## Ge1 O8 Si1 Sn1 Zr1 (space group Imm2, orthorhombic)
HSE06 hybrid DFT results
remark: doubtful: it includes the strain energy of another functional's geometry
energy of mixing from Sn2GeSiO8 and Zr2GeSiO8 in the Imm2 structure: 10.23 meV/atom